DFT results

Mo(110)/amorphous Al2O3/Mo(110) stack, model's only Mo atom bonded to eight Mo and two O in the electrode in a stack by PBEsol on r²SCAN geometries (remark: atoms' shifts narrowly missed their lab check; one small model of the interface; the stack has a lower, rebuilt form) -> Mo 3d binding-energy shift in the initial-state approximation with respect to the mean peak position in the electrode interior 0.25 eV
monoclinic HfO2(010) between Mo(110) electrodes with 5.6 more O per nm², model's only Mo atom bonded to 13 Mo in the electrode in a stack by PBEsol on r²SCAN geometries (remark: atoms' shifts narrowly missed their lab check; one small model of the interface) -> Mo 3d binding-energy shift in the initial-state approximation with respect to the mean peak position in the electrode interior -0.10 eV